r2SCAN+rVV10 predicts that beta-sodium ferrite has a computed least direct gap of 2.67 eV.
HSE predicts that MgVO2 in R-3m has a computed least direct gap of 3.58 eV.